the gas-phase dissociative electron attachment e⁻ + AsOI2 → AsI2⁻ + O | ωB97M-V//ωB97X-D3(BJ) (remark: not checked against measurements; a ground state's spin is unsure) | minimum energy thermochemically required for the reaction at 0 K: 1.24 eV
gas-phase dissociative electron attachment e⁻ + FeCpH → FeCp⁻ + H | CCSD(T)//ωB97X-D3(BJ) (remark: not checked against measurements) | minimum energy thermochemically required for the reaction at 0 K: 2.36 eV
gas-phase dissociative electron attachment e⁻ + MeN=CH2 → H2CN + CH3⁻, parent molecule: N-methylmethanimine | r2SCAN-D4//ωB97X-D3(BJ) (remark: not checked against measurements) | minimum energy thermochemically required for the reaction at 0 K: 2.88 eV
reaction WCl₄(g) + e⁻ → WCl₃⁻(g) + Cl(g) | CCSD(T)//ωB97X-D3(BJ) (remark: not checked against measurements) | minimum energy thermochemically required for the reaction at 0 K: 1.88 eV
gas-phase DEA channel Ir(SiH₃)(CO)₃ + e⁻ → Ir(CO)₃⁻ + SiH₃ | ωB97M-V//ωB97X-D3(BJ) (remark: not checked against measurements) | minimum energy thermochemically required for the reaction at 0 K: 0.80 eV
gas-phase dissociative electron attachment e⁻ + SiH3(OtBu) → SiH3⁻ + OtBu | ωB97M-V//ωB97X-D3(BJ) (remark: not checked against measurements) | minimum energy thermochemically required for the reaction at 0 K: 3.31 eV
gas-phase dissociative ionization e⁻ + Hf(SiMe3)(OMe)3 → Hf(SiMe3)(OMe)2 + OCH3⁺ (rearranged) + 2 e⁻ | r2SCAN-D4//ωB97X-D3(BJ) (remark: not checked against measurements) | minimum energy thermochemically required for the reaction at 0 K: 12.73 eV
gas-phase SiF₃⁺ production via e⁻ + SiF₃(NiPr₂) → SiF₃⁺ + NiPr₂ + 2e⁻ | PBE0-D3(BJ)//ωB97X-D3(BJ) (remark: not checked against measurements) | minimum energy thermochemically required for the reaction at 0 K: 13.54 eV
gas-phase ion-pair formation e⁻ + GeF4(SMe2) → GeF3(SMe2)⁺ + F⁻ + e⁻ | r2SCAN-D4//ωB97X-D3(BJ) (remark: not checked against measurements) | minimum energy thermochemically required for the reaction at 0 K: 8.54 eV
gas-phase electron-impact dissociative ionization e + GeBrI → GeI⁺ + Br + 2e | CCSD(T)//ωB97X-D3(BJ) (remark: not checked against measurements) | minimum energy thermochemically required for the reaction at 0 K: 10.47 eV
gas-phase negative ion formation via e⁻ + CO₂ → CO + O⁻ | CCSD(T)//ωB97X-D3(BJ) (remark: not checked against measurements) | minimum energy thermochemically required for the reaction at 0 K: 3.96 eV
gas-phase negative ion formation via e⁻ + WF₄Cl₂ → WF₄Cl + Cl⁻ | PBE0-D3(BJ)//ωB97X-D3(BJ) (remark: not checked against measurements) | minimum energy thermochemically required for the reaction at 0 K: -0.56 eV